Calculated properties

According to DFT (r2SCAN), Er₃Rh₃Ga₈ (Immm) has a perceptual lightness L* of 77, an a* coordinate in CIELAB color space of 2, a colour coordinate b* of 1 and a metric chroma C*ab of 2.
According to DFT (r2SCAN), Cu₂NiS₄ (Imma) has a perceptual lightness L* of 77, an a* coordinate in CIELAB color space of -1, a colour coordinate b* of 4 and a metric chroma C*ab of 4.
At the DFT (r2SCAN) level, YZrRhCu (F-43m) shows a perceptual lightness L* of 74, an a* coordinate in CIELAB color space of 0.00, a colour coordinate b* of 13 and a metric chroma C*ab of 13.
According to DFT (r2SCAN), La₃Pt₂Zn₂Ge₄ (Immm) has a perceptual lightness L* of 75, an a* coordinate in CIELAB color space of -4, a colour coordinate b* of -1 and a metric chroma C*ab of 4.
At the DFT (r2SCAN) level, YAg₃Zn₂ (P6₃/mmc) shows a perceptual lightness L* of 87, an a* coordinate in CIELAB color space of 1, a colour coordinate b* of 12 and a metric chroma C*ab of 12.
According to DFT (r2SCAN), CaAg₄In (F4̄3m) has a perceptual lightness L* of 89, an a* coordinate in CIELAB color space of -3, a colour coordinate b* of 6 and a metric chroma C*ab of 7.
According to DFT (r2SCAN), Hf₂NiAu₃ (P4mm) has a perceptual lightness L* of 74, an a* coordinate in CIELAB color space of -1, a colour coordinate b* of -4 and a metric chroma C*ab of 5.
At the DFT (r2SCAN) level, LaMg₂Cu (Cmcm) shows a perceptual lightness L* of 86, an a* coordinate in CIELAB color space of -1, a colour coordinate b* of 2 and a metric chroma C*ab of 2.